[HSE06] Sr3Au2Al7 in C2/m: electronic DOS in a window of about ±0.4 eV centered on the Fermi energy = 0.353 states/eV per atom
[r2SCAN+SOC] GaAl₃PSb₃ in R3m, neutral V(Ga) defect, pure-element reservoirs, 32-atom supercell (remark: doubtful: it includes the strain energy of another functional's geometry): defect formation enthalpy ΔH_f = 3.33 eV
[AM05] Au₅Ag₂Cu in C2/m: electronic DOS in a window of about ±0.4 eV centered on the Fermi energy = 0.296 states/eV per atom
[GGA-PBEsol] YCoIr₄ in Cmmm: enthalpy of formation = -0.24 eV atom⁻¹
[DD-RSH-CAM] CsAuC₂ in P4/mmm: calculated largest energy gap near the Fermi level = 3.990 eV, calculated E_gap (HOMO-LUMO) = 3.990 eV
[HSE06] Si₂CN₄ in Pc, Fe(Si) defect, 1 of 8 replaced (remark: doubtful: two programs disagree under PBEsol): ΔE_sub = 4.96 eV
[r²SCAN] ScMn₆GaGe₅ in P6̄m2, neutral V(Ge) defect (site 1 of 4), 39-site supercell: electronic DOS in a window of about ±0.4 eV centered on the Fermi energy = 0.513 states/eV per atom, spin polarization near the Fermi level = -35.59 %, largest local spin magnetic moment μ_spin = 2.752 μ_B
[HSE06] Sc₄IrCo₂(0001) in R3̄m, 14.2 Å thick film: calculated bandgap = 0.00 eV
[DD-r2SCANH] Ca₂LaTaN₄ in Pmn2₁, neutral Ca(Ta) defect, 32-site supercell: calculated largest energy gap near the Fermi level = 1.861 eV, calculated E_gap (HOMO-LUMO) = 1.119 eV, total spin magnetic moment of the cell = 3 μ_B, largest local spin magnetic moment μ_spin = 0.741 μ_B
[rev-vdW-DF2] Sc₂Se₃ in P3̄m1, 2D sheet, 3 ML: E_vac − E_CBM = 5.20 eV
[LDA] Ru₂CoCu(112̄0) in P6̄m2, 7.8 Å thick film: magnetic moment per atom = 0.46 μB per atom
[GGA-PBEsol] InGa₄AlSb₆ in Pm, neutral Al(Sb) defect (site 5 of 6), pure-element reservoirs, 24-atom supercell: defect formation enthalpy ΔH_f = 1.38 eV
[r²SCAN] CrIr3 in Pmmn: unit cell dimension a = 4.266 Å, cell length b = 5.399 Å, cell parameter along the c axis = 4.687 Å
[HSE06] Y₄GeSnSe₂ in I4̄m2, neutral V(Ge) defect, pure-element reservoirs, 32-atom supercell (remark: doubtful: it includes the strain energy of another functional's geometry): defect formation enthalpy ΔH_f = 2.58 eV
[HSE06] CdSe(100) in Pmmn, 6.5 Å thick film: E_vac − E_CBM = 3.99 eV [lab value: CdSe (hexagonal, P63mc): electron affinity = 4.95 eV]
[optB88-vdW] RbLiTeCl₆(112̄0) in P312, 6.6 Å thick film: ionisation energy = 6.63 eV